First-principles data

## zincochromite (ZnCr₂O₄), (100) slab, slab: large
RPBE results
RPBE-calculated adsorption energy E_ads for NH₃: -1.01 eV